Q: What does r2SCAN give for the (30-31) facet of θ-TaN?
A: The E_surf is 3.22 J/m2.